Simulation summary

wurtzite ZnO, vanadium incorporated on the Zn sublattice, charge +3, atom: Zn with 4 O at 1.92 to 2.23 Å, 3.3 Å from the defect by DFT (r2SCAN) => Bader charge of Zn (ground state) 1.28 e, change in the Bader charge of Zn (from the perfect crystal) 0.01 e
OH-terminated amorphous InGaZnO₄ (6.9 OH nm⁻²), surface Zn atom (bonded to 5 O; 2.5 Å below the adsorbate-free surface's top heavy atom) beside reacted AlMe3 (split into C2H6Al (on O) and CH3 (on Ga)), surface concentration Γ = 0.86 nm⁻² by r2SCAN on r2SCAN+rVV10 geometries (remark: one small patch, and a learned potential made the glass; the surface is metastable, as it has a lower form; other products may be lower) => Bader charge of Zn (ground state) 1.33 e, Bader charge of Zn (with the core hole, counting its charge) 1.93 e